Q: What does r2SCAN-D4//ωB97X-D3(BJ) give for the gas-phase dissociative electron attachment e⁻ + MoCl5(NCO) → MoCl4(NCO) + Cl⁻ (remark: not checked against measurements)?
A: The thermochemical onset at 0 K is -1.77 eV.